Pt2NiGa [P4/mmm, tetragonal], +6.75% shear, axes [001] and [100]
functional: DFT-LDA
D(E) averaged from about 0.2 eV below to about 0.2 eV above EF: 0.899 states/eV per atom
mean Fermi speed: 2.830 10⁵ m/s
maximum local spin moment: 0.000 Bohr magnetons
energy relative to the unstrained structure: 19.73 meV/atom
shear stress: 7.067 GPa